Simulation summary

Crystal	Symmetry	Method	Result
Ni2AuZn	C2/m, #12	LDA	density of states within about 0.4 eV of the Fermi level 1.141 states/eV per atom; largest spin moment on one atom 0.000 μB
Y3AsS2	P-3m1, #164	r2SCAN+D3(BJ)	density of states within about 0.4 eV of the Fermi level 0.360 states/eV per atom
hafnium mononitride (HfN)	P63/mmc, #194	rVV10	density of states within about 0.4 eV of the Fermi level 0.258 states/eV per atom
TaNbWC3	Fmm2	PBEsol	density of states within about 0.4 eV of the Fermi level 0.388 states/eV per atom